Computed values

We ran PET-OMat-S (machine-learned potential) on La4Ag2PbGa [R-3m] and found that its E<sub>f</sub> is -0.4 eV/atom. When TiHfCr [Imma] is calculated with MACE-MPA-0 (machine-learned potential), the E<sub>f</sub> is 0.0 eV/atom. We ran r²SCAN on MgZrZn [P4/nmm] and found that its E<sub>f</sub> is -0.1 eV/atom. We ran PET-OMat-S (machine-learned potential) on In2SbSe [R-3m] and found that its E<sub>f</sub> is -0.2 eV/atom. We ran PBEsol on Ti<sub>5</sub>Ni<sub>3</sub> [P4/mmm] and found that its E<sub>f</sub> is -0.3 eV/atom. We ran rMS-RPBEl on Au2HgSiSe3Te [Cm] (remark: doubtful: it includes the strain energy of another functional's geometry) and found that its E<sub>f</sub> is -0.1 eV/atom. We ran TM on ZnHgSe<sub>2</sub> [P-4m2] and found that its E<sub>f</sub> is -0.3 eV/atom. When Y3Sc3C2 [C2/m] (C2/m order with 61% unlike pairs) is calculated with LDA (remark: doubtful: it includes the strain energy of another functional's geometry), the E<sub>f</sub> is -0.2 eV/atom. When CsRb<sub>3</sub>P<sub>2</sub>I<sub>10</sub> [Pmm2] is calculated with PBEsol, the E<sub>f</sub> is -1.0 eV/atom. We ran BLYP on Ni<sub>4</sub>PtAl<sub>3</sub> [P4/mmm] (remark: doubtful: it includes the strain energy of another functional's geometry) and found that its E<sub>f</sub> is -0.6 eV/atom. When NbSi2C3 [P3m1] is calculated with SevenNet-0 (machine-learned potential), the E<sub>f</sub> is -0.1 eV/atom. We ran SCAN on SrGeH<sub>6</sub> [R-3m] (remark: doubtful: it includes the strain energy of another functional's geometry) and found that its E<sub>f</sub> is -0.1 eV/atom. When PbCd3Se3Te [Pmm2] is calculated with PBEsol, the E<sub>f</sub> is -0.4 eV/atom. When Hg<sub>5</sub>S<sub>4</sub>Te [I-4] is calculated with PBEsol, the E<sub>f</sub> is -0.2 eV/atom. We ran optB88-vdW on AlGa<sub>3</sub>Te<sub>3</sub>Se [Cm] (remark: doubtful: it includes the strain energy of another functional's geometry) and found that its E<sub>f</sub> is -0.5 eV/atom. When TiRuPd<sub>2</sub>Si<sub>5</sub> [P3m1] is calculated with r2SCAN-L (remark: doubtful: it includes the strain energy of another functional's geometry), the E<sub>f</sub> is -0.2 eV/atom. When Ti<sub>6</sub>AlSnC<sub>2</sub> [Fm-3m] is calculated with HSE06 (remark: doubtful: it includes the strain energy of another functional's geometry), the E<sub>f</sub> is -0.7 eV/atom. We ran LDA on thortveitite (Sc2Si2O7) [C2/m] and found that its E<sub>f</sub> is -3.6 eV/atom. When C7H6IN3O4S2 [P1] is calculated with r2SCAN+D3(BJ), the E<sub>f</sub> is -0.3 eV/atom. We ran r2SCAN-L on SnGeIn4Se8 [R3m] and found that its E<sub>f</sub> is -0.5 eV/atom. When FeCo<sub>4</sub>Sn [C2/m] is calculated with TM (remark: doubtful: it includes the strain energy of another functional's geometry), the E<sub>f</sub> is 0.0 eV/atom. We ran HSE06 on MnGe [P6/mmm] (spins ferromagnetic) (remark: doubtful) and found that its E<sub>f</sub> is 0.1 eV/atom. We ran MACE-MPA-0 (machine-learned potential) on BaLa<sub>2</sub>Nb<sub>2</sub>O<sub>9</sub> [I4/mmm] and found that its E<sub>f</sub> is -3.2 eV/atom. When Sr5Ag [P4/mmm] is calculated with LDA (remark: doubtful: it includes the strain energy of another functional's geometry), the E<sub>f</sub> is 0.0 eV/atom. We ran HSE06 on LaAuAl [P-6m2] (remark: doubtful: it includes the strain energy of another functional's geometry) and found that its E<sub>f</sub> is -0.8 eV/atom. When BiCr<sub>7</sub>O<sub>12</sub> [C2/m] is calculated with PBE+U, the E<sub>f</sub> is -2.1 eV/atom. We ran HSE06 on Sr2GaSiN [P21/m] (remark: doubtful: it includes the strain energy of another functional's geometry) and found that its E<sub>f</sub> is -0.6 eV/atom. When InSbSTe2 [Imm2] is calculated with HSE06 (remark: doubtful: it includes the strain energy of another functional's geometry), the E<sub>f</sub> is -0.1 eV/atom. When SrIr<sub>3</sub>Ga<sub>2</sub> [P6/mmm] is calculated with PBEsol, the E<sub>f</sub> is -0.5 eV/atom. We ran r²SCAN on Ga<sub>2</sub>SbNAs<sub>2</sub> [P3m1] and found that its E<sub>f</sub> is 0.1 eV/atom. When Lu4SbSe3 [I4/mmm] is calculated with r²SCAN, the E<sub>f</sub> is -1.6 eV/atom. We ran optPBE-vdW on VSn<sub>4</sub> [I-42m] (remark: doubtful: it includes the strain energy of another functional's geometry) and found that its E<sub>f</sub> is 0.1 eV/atom.